First-principles data

PBEsol ΔSCF on r2SCAN geometries run on wurtzite AlN (space group P63mc), S_N-V_N pair, charge -2, atom: N with 4 Al at 1.84 to 2.07 Å, 3.1 Å from the defect (remark: such values missed their lab check) finished: ΔBE(N 1s) vs. defect-free bulk = -1.72 eV
r2SCAN ΔSCF on r2SCAN+rVV10 geometries run on (101) face of alpha-cristobalite SiO2 with 2.4 O-bound trimethylsilyl groups and 2.4 OH groups per square nanometre, N atom (in a molecule with no bond to the surface; bonded to 2 C and Hf; one of 4 alike) of intact adsorbed Hf(NEtMe)4, coverage = 0.61/nm2 (remark: not checked against measurements; one of several forms of this termination) finished: change in N 1s binding energy from its value for N bonded to 2 C and one Hf in tetrakis(ethylmethylamido)hafnium(IV) vapour = -0.64 eV, N 1s BE shift due to initial-state effects, relative to N coordinated by 2 C and Hf in gas-phase TEMAH = -0.11 eV, final-state contribution to the N 1s core-level shift relative to N bonded to 2 C and Hf in gas-phase Hf(NEtMe)4 = -0.53 eV